First-principles data

Q: What does DFT-r2SCAN give for Ti2ZrC3(10-12) (P-3m1)?
A: The specific surface energy is 1.67 J/m^2.